First-principles data

According to HSE06, BaS4Se2Ta2 [Cm] (at 0.5 GPa) has an effective mass of electrons of 0.96 m_0. At the LDA level, SrNb2S6 [P-31m] shows an effective mass of electrons of 0.80 m_0. According to LDA, Sc2Si4O11 [P-1] (at 6 GPa) (remark: doubtful: it relaxed to a cell whose proportions differ from the given one's by over 8%) has an effective mass of electrons of 1.30 m_0. At the PBEsol+U level, AlCu2InO4 [P2/m] (+1% biaxial strain in the (100) plane) shows an effective mass of electrons of 0.47 m_0. At the r²SCAN level, AgAuBa4O6 [Cmcm] (at 20 GPa) shows an effective mass of electrons of 0.97 m_0. According to PBEsol, BaSc4O7 [Pmmn] has an effective mass of electrons of 0.53 m_0. At the PBEsol level, AgCl4K2Rb [P2/m] shows an effective mass of electrons of 0.45 m_0. According to PBEsol, N4S3SeSr10 [P1] has an effective mass of electrons of 0.27 m_0.